{"formula": "CaMnTe2O8", "sg": "C2/m", "xc": "DFT-r2SCAN", "remark": "doubtful: the cells may differ in a second way, such as a distortion that only some of them made, so their differences needn't come from the stated change", "theoretical band-gap energy [eV]": 0.64}